{"compound": "SnPt2S2Se4", "space_group": "Cm", "system": "neutral Se vacancy (site 2 of 4), 36-atom cell", "method": "r2SCAN+D3(BJ)", "average outward relaxation of the first-neighbor shell around the defect [Å]": 0.053, "max. displacement of host atoms [Å]": 0.184}
{"compound": "ε-FeSi-type NiSi", "system": "Ru on the Si site (Ru_Si), 1 in 16", "method": "r2SCAN", "length of lattice vector a [Å]": 4.485, "average nearest-neighbor distance at the 7-coordinate dopant site [Å]": 2.519, "change in cell volume per atom [%]": 1.394}
{"compound": "orthorhombic Sr3GeO", "space_group": "Pnma", "method": "PBEsol", "E_form [eV per atom]": -1.48}
{"compound": "tetragonal Ho2PdZn intermetallic", "space_group": "P4/mmm", "method": "SevenNet-l3i5 (machine-learned potential)", "remark": "without LO-TO splitting", "highest Γ-point phonon frequency [cm^-1]": 124}
{"compound": "Na3MoO3F3", "space_group": "R3", "method": "CHGNet 0.3.0 (machine-learned potential)", "c44 [GPa]": 17.23, "ν (Hill average)": 0.312, "aggregate compressional wave velocity VP [km/s]": 4.294, "polycrystalline shear wave velocity [km/s]": 2.245, "Debye temperature derived from elastic moduli [K]": 310.5}
{"compound": "Zr2CuSi4", "space_group": "Cmcm", "system": "(001) surface, 5.5 Å film", "method": "PET-OMat-S (machine-learned potential)", "E_surf [J/m^2]": 1.73}
{"compound": "SrSiAs2", "system": "film, in (110) orientation,, about 10 Å thick (on the ordered crystal's own axes), with Bi for the outermost As", "method": "PBEsol", "computed band gap [eV]": 0.86}
{"compound": "Zr2TiGeO8", "space_group": "C222", "system": "neutral Zr vacancy, 48-atom cell", "method": "mBEEF", "M_tot per cell [μB]": 4, "maximum atom-resolved spin moment [μB]": 0.526}
{"compound": "hexagonal HfPdIn intermetallic", "space_group": "P-62m", "system": "(10-10) surface plane, 13.1 Å film", "method": "PBEsol", "computed band gap [eV]": 0.00}
{"compound": "trigonal K6O2Se", "space_group": "P-31m", "system": "(11-20) surface plane, 10.3 Å film", "method": "HISS+SOC", "E_vac − E_VBM [eV]": 2.96}
{"compound": "Nb2AlC MAX phase", "system": "Au on the Nb site (Au_Nb), 1 in 16", "method": "r2SCAN", "D(E) averaged from about 0.4 eV below to about 0.4 eV above EF [states/eV per atom]": 0.366}
{"compound": "rhombohedral SrCa8Pd6 intermetallic", "space_group": "R-3", "system": "neutral Sr interstitial (Sr_i), 30-atom cell", "method": "r2SCAN", "max. displacement of host atoms [Å]": 0.574}
{"compound": "Sc2GaAl3N6", "space_group": "P4mm", "system": "In substituting for Al (site 3 of 3), 1 in 12", "method": "HSE06", "computed largest energy gap near the Fermi level [eV]": 1.929, "computed HOMO-LUMO energy gap ΔEHL [eV]": 1.929}
{"compound": "monoclinic KGeF2Cl", "space_group": "P21/m", "system": "(010) surface plane, 11.7 Å film", "method": "vdW-DF-C09", "conduction band minimum below the vacuum level [eV]": 2.38}
{"compound": "cubic sodium lanthanum osmium hydride NaLaOsH6", "space_group": "F-43m", "system": "Ba on the Na site (Ba_Na), 1 in 8", "method": "r2SCAN", "ΔE_sub [eV]": 0.98}
{"compound": "hexagonal LaRhGa intermetallic", "space_group": "P63/mmc", "method": "PBEsol", "lowest optical phonon frequency at Γ (imaginary shown as negative) [cm^-1]": 42.98}
{"compound": "trigonal barium strontium sulfide Ba2SrS3", "space_group": "P-3m1", "method": "HSE06", "length of lattice vector a [Å]": 4.441, "lattice parameter c [Å]": 10.90, "crystallographic density Dx [g cm⁻³]": 4.089, "average distance from each atom to its closest neighbor [Å]": 3.125, "minimum interatomic distance [Å]": 3.071}
{"compound": "rhombohedral CoCu2Al4 intermetallic", "space_group": "R-3m", "method": "LDA", "net spin moment [μB/atom]": 0.00}
{"compound": "Cu2GeTe3", "space_group": "Cm", "system": "Co substituting for Cu, 1 in 10", "method": "r2SCAN+rVV10", "D(E) averaged from about 0.4 eV below to about 0.4 eV above EF [states/eV per atom]": 0.206, "spin polarization near the Fermi level [%]": -3.37, "M_tot per cell [μB]": 2.028, "maximum atom-resolved spin moment [μB]": 1.928}
{"compound": "hexagonal Sc3PtGa2Al3 intermetallic", "space_group": "P-62m", "system": "neutral Sc-on-Ga antisite (Sc_Ga), 27-atom cell", "method": "HSE06", "remark": "doubtful: the average over energy may be far from the value at the Fermi level itself, and can even change the other way", "D(E) averaged from about 0.4 eV below to about 0.4 eV above EF [states/eV per atom]": 0.328}
{"compound": "hexagonal LaScCu4 intermetallic", "space_group": "P6/mmm", "method": "rev-vdW-DF2", "remark": "doubtful: it includes the strain energy of another functional's geometry", "E_form [eV per atom]": -0.25}
{"compound": "monoclinic Pb3SSe2", "space_group": "C2/c", "method": "SevenNet-l3i5 (machine-learned potential)", "bulk modulus K [GPa]": 48}
{"compound": "Ca3PtZn3", "space_group": "P-1", "system": "Ag substituting for Pt, 1 in 4", "method": "PBEsol", "ΔE_sub [eV]": 1.44}
{"compound": "MoNi3Ga2", "space_group": "P4/mmm", "method": "PBEsol", "D(E) averaged from about 0.4 eV below to about 0.4 eV above EF [states/eV per atom]": 0.682}
{"compound": "monoclinic SrTeO3", "space_group": "P21/c", "system": "P on the O site (P_O) (site 3 of 3), 1 in 24", "method": "r2SCAN", "length of lattice vector a [Å]": 6.974, "b lattice parameter [Å]": 7.163, "lattice parameter c [Å]": 8.835, "avg. dopant–NN distance [Å]": 2.402, "change in cell volume per atom [%]": 4.273}
{"compound": "orthorhombic ordered Hf0.25Zr0.5Ti0.25O2", "space_group": "C222", "method": "r2SCAN", "computed band gap [eV]": 3.43}
{"compound": "rhombohedral niobium gallium carbide Nb2GaC", "space_group": "R-3m", "system": "(11-20) surface plane, 9.4 Å film", "method": "PBEsol", "D(E) averaged from about 0.2 eV below to about 0.2 eV above EF [states/eV per atom]": 0.594}
{"compound": "MgCd2Zn4O7", "space_group": "Cm", "system": "neutral O vacancy (site 4 of 7), 42-atom cell", "method": "HSE06", "computed largest energy gap near the Fermi level [eV]": 1.552, "computed HOMO-LUMO energy gap ΔEHL [eV]": 1.552}
{"compound": "rhombohedral Co3PdNi intermetallic", "space_group": "R3m", "method": "PBEsol", "D(E) averaged from about 0.4 eV below to about 0.4 eV above EF [states/eV per atom]": 1.141, "spin polarization near the Fermi level [%]": -64.42, "VRH shear modulus G [GPa]": 104.5, "VRH Young's modulus [GPa]": 271.6, "c11 [GPa]": 396.0, "c12 [GPa]": 151.4}
{"compound": "tetragonal ZnAl3 intermetallic", "space_group": "P4/mmm", "method": "WC", "D(E) averaged from about 0.2 eV below to about 0.2 eV above EF [states/eV per atom]": 0.398}
{"compound": "tetragonal Mg14AgIn intermetallic", "space_group": "P4/mmm", "system": "neutral Mg vacancy defect (Vac_Mg) (site 3 of 5), 32-atom cell", "method": "HSE06", "D(E) averaged from about 0.4 eV below to about 0.4 eV above EF [states/eV per atom]": 0.386}
{"compound": "LaTiO3", "space_group": "R-3c", "system": "N substituting for O, 1 in 18", "method": "r2SCAN", "D(E) averaged from about 0.4 eV below to about 0.4 eV above EF [states/eV per atom]": 0.432}